| Crystal | Symmetry | Case | Theory | Remark | Result |
|---|---|---|---|---|---|
| Hf₃Te | I4̄, #82 | (1 0 0) facet, film thickness 11.1 Å | PBEsol | - | work function φ 3.56 eV |
| Rb₂MgFeH₆ | P3̄m1, #164 | (112̄0) facet, film thickness 6.0 Å | PBEsol | - | electron affinity (EA) 1.50 eV |
| Rb₂PtH₆ | Fm3̄m, #225 | Sr_Rb center, 1 out of 16 | PBEsol | - | substitutional energy 0.10 eV |
| MgCoO₃ | R3̄, #148 | (0001) facet, film thickness 9.0 Å | PBEsol+DMFT | - | largest persistent d-electron local moment in the paramagnet 0.983 μ_B; maximum short-time (τ = 0) d-shell moment 1.566 μ_B |
| Zr5N2 | P-1 | - | r2SCAN+SOC | - | density of states within about 0.4 eV of the Fermi energy 0.635 states/eV per atom |
| B₅N₄P | Imm2, #44 | - | HSE06 | - | theoretical electronic band gap 1.42 eV |
| Ta2V2Cr7WMo4 | I-42m | - | MACE-MPA-0 (machine-learned potential) | - | bulk modulus B_0 274 GPa |
| wolframite-type magnesium tungsten oxide | - | Rh_W center, 1 out of 8 | r2SCAN | doubtful: two programs disagree under PBEsol | substitutional energy 8.34 eV |
| Ca₂VIr₃ | P6₃/mmc, #194 | Ti_V center, 1 out of 6 | PBEsol | - | substitutional energy -0.72 eV |
| BaNi₂Si | - | (100)-cut slab, about 10 Å thick, with calcium in place of the outermost barium | r2SCAN | - | work function φ 3.61 eV |
| Hf₂Pt₂Se₃Te₅ | P1, #1 | - | HSE06 | - | density of states within about 0.4 eV of the Fermi energy 0.108 states/eV per atom |
| InGa₂AlSb₄ | I4̄2m, #121 | In_Al⁰ center, 32-atom host supercell, chemical potentials taken from the elemental phases | HSE06 | doubtful: it includes the strain energy of another functional's geometry | defect formation energy 0.24 eV |